First-principles data

At the SOGGA level, Rh4Ag5 (I4/mmm) shows an average DOS within approximately ±0.4 eV of the Fermi level of 1.266 states/eV per atom.
At the HSE level, the point defect N(C) (site 4 of 4) in trigonal Ta2TiC3 (P-3m1) (1 of 24 replaced) shows an average DOS within approximately ±0.4 eV of the Fermi level of 0.231 states/eV per atom.
According to BEEF-vdW, hexagonal Hf2CSi (P6_3/mmc) has an average DOS within approximately ±0.4 eV of the Fermi level of 0.356 states/eV per atom.
According to WC, the point defect Mn(Ti) in tetragonal Ti2MoCu (P4/mmm) (1 of 16 replaced) has an average DOS within approximately ±0.4 eV of the Fermi level of 0.983 states/eV per atom, a spin polarisation near the Fermi level of -0.40 %, a total spin moment per cell of 2.559 μB and a largest atomic spin magnetic moment of 2.828 μB.